Calculated properties

In4BAs3Sb2 (Cm), +2% biaxial strain in the (001) plane | SG4 | strain-induced change in total energy: 6.146 meV per atom | average in-plane stress (tensile positive): 1.831 GPa
La4ZnNi3O10 (P-1) | DFT-HSE06 | maximum site-projected spin moment: 1.716 μ_B